compound  space group  system  functional  remark  result
A15 iron  -  -  PET-OMat-S (machine-learned potential)  without LO-TO splitting  highest optical phonon frequency at Γ 359 cm-1
Na$_{2}$La$_{4}$Ta$_{2}$S$_{11}$O  P1  -  MACE-MPA-0+D3(BJ) (machine-learned potential)  -  K$_{0}$ 61 GPa
Cs$_{2}$SnHgI$_{6}$  R-3  -  PET-OMAD-S (machine-learned potential)  -  heat of formation -1.01 eV/atom
CsNaMgSe$_{2}$  I-4m2  -  DFT (LDA)  without LO-TO splitting  highest optical phonon frequency at Γ 283 cm-1
MgHg$_{3}$ZnTe$_{5}$  R3m  uniaxial strain ε = -2.4% along [11-20]  DFT-HSE06  -  calculated band gap 0.47 eV
K$_{2}$SCl$_{6}$  Fm-3m  -  DFT-HSE06  -  heat of formation -0.96 eV/atom
D022 TaAl3  I4/mmm  -  rSCAN  -  electronic DOS in a window of about ±0.4 eV centered on the Fermi energy 0.161 states/eV per atom
defect chalcopyrite magnesium gallium selenide  -  -  DFT-PBEsol  -  single-crystal elastic constant C44 29.74 GPa; highest Gamma-point phonon wavenumber of the calculated cell 282.0 cm-1; Poisson's ratio from the Hill-averaged bulk and shear moduli 0.272; polycrystalline longitudinal sound velocity 3.659 km/s; polycrystalline shear wave velocity 2.047 km/s; Debye temperature (elastic) 232.2 K
YBiO$_{2}$I$_{2}$  P4mm  +3% isotropic strain within the (001) plane  MACE-MPA-0+D3(BJ) (machine-learned potential)  without LO-TO splitting  highest optical phonon frequency at Γ 444 cm-1
ScTi2TaO8  I-4m2  -  DFT-r2SCAN  -  volume 11.7 A^3/atom
NaTbO$_{2}$  I4$_{1}$/amd  under biaxial strain of +1% in the (001) plane, other dimensions fixed  DFT-HSE06  -  calculated band gap 4.58 eV
ZrNi2P2  P-3m1  -  DFT-PBEsol  -  heat of formation -1.00 eV/atom